First-principles data

According to r2SCAN with HSE06 band edges + a polaron self-interaction correction, Ti-site La in rhombohedral barium titanate (at the chemical-potential limit giving the lowest formation energy, Δμ(La) = -7.53 eV, Δμ(Ti) = -8.9 eV (elemental references)) (remark: not checked against measurements) has a formation energy at the VBM for charge state 0 of 2.71 eV.

At the HSE06 hybrid DFT level, an interstitial P atom in monoclinic zirconia (chemical potentials referenced to the elemental phases) (remark: a lower state may be missing; an unsure finite-size correction; not checked against measurements) shows a formation energy at the VBM for charge state +5 of -10.89 eV.

At the HSE06 hybrid DFT level, an interstitial As atom in ordered Hf0.5Zr0.5O2 (Cmmm, No. 65) (chemical potentials referenced to the elemental phases) (remark: a lower state may be missing; an unsure finite-size correction; not checked against measurements) shows a formation energy at the VBM for charge state +5 of -9.12 eV.

According to r2SCAN with HSE06 band edges, substitutional Mn in alpha-germanium (at the chemical-potential limit giving the lowest formation energy, Δμ(Mn) = -0.45 eV, Δμ(Ge) = 0 eV (elemental references)) (remark: an unsure finite-size correction; not converged with the cell's size; not checked against measurements) has a formation energy at the VBM for charge state 0 of 1.59 eV.

According to r2SCAN+rVV10 with HSE06 band edges, In-site Fe in zinc-blende indium arsenide (F-43m, No. 216) (at the chemical-potential limit giving the lowest formation energy, Δμ(Fe) = -0.02 eV, Δμ(In) = -0.48 eV (elemental references)) (remark: not checked against measurements) has a formation energy at the VBM for charge state 0 of 1.07 eV, a formation energy at the VBM for charge state -1 of 1.72 eV and an energy of defect formation with the Fermi level at the gap centre of 1.07 eV.

At the r2SCAN with HSE06 band edges + a hydrogenic model with r2SCAN's band mass level, an interstitial Li atom in β-silicon carbide (dopant-favourable growth limit, μ_Li − μ_Li(elemental) = -0.17 eV) (remark: a lower state may be missing; not checked against measurements) shows a formation energy at the VBM for charge state 0 of 1.94 eV.

According to r2SCAN with HSE06 band edges, an interstitial W atom in fluorite calcium fluoride (dopant-favourable growth limit, μ_W − μ_W(elemental) = 0 eV) (remark: a lower state may be missing; an unsure finite-size correction; not checked against measurements) has a formation energy at the VBM for charge state +4 of -11.04 eV, a formation energy at the VBM for charge state +3 of -7.75 eV, a formation energy at the VBM for charge state +2 of -3.30 eV and an energy of defect formation with the Fermi level at the gap centre of 6.14 eV.

At the HSE06 hybrid DFT level, an interstitial F atom in tetragonal perovskite lead titanate (chemical potentials referenced to the elemental phases) (remark: a lower state may be missing; the guest may have taken a host atom's site; not checked against measurements) shows a formation energy at the VBM for charge state +1 of -1.06 eV.

According to r2SCAN with HSE06 band edges, Cl on O's site in beta-Ga2O3 (C2/m) (on the 4i site with 3 Ga neighbours at a mean 1.91 Å, in the growth that favours it most, with chemical potentials relative to the elements of -1.74 eV for Cl and -3.37 eV for O) (remark: not converged with the cell's size; not checked against measurements) has a formation energy at the VBM for charge state +1 of -1.98 eV and an energy of defect formation with the Fermi level at the gap centre of 0.12 eV.

According to r2SCAN with HSE06 band edges, Ge-site C in rutile germanium dioxide (at the chemical-potential limit giving the lowest formation energy, Δμ(C) = -1.89 eV, Δμ(Ge) = -3.25 eV (elemental references)) (remark: an unsure finite-size correction; not checked against measurements) has a formation energy at the VBM for charge state +4 of 2.37 eV.

According to r2SCAN with HSE06 band edges, Zn on Mg's site in rutile MgF2 (P42/mnm) (in the growth that favours it most, with chemical potentials relative to the elements of 0 eV for Zn and -3.72 eV for Mg) (remark: not checked against measurements) has a formation energy at the VBM for charge state 0 of 0.02 eV, a formation energy at the VBM for charge state -1 of 9.34 eV and a formation energy at the VBM for charge state -2 of 18.48 eV.

According to HSE06 hybrid DFT, interstitial Ta in rhombohedral YOF (R-3m) (with the pure elements as reservoirs) (remark: a lower state may be missing; an unsure finite-size correction; a hybrid suits this metal reservoir poorly; not checked against measurements) has a formation energy at the VBM for charge state +5 of -11.08 eV.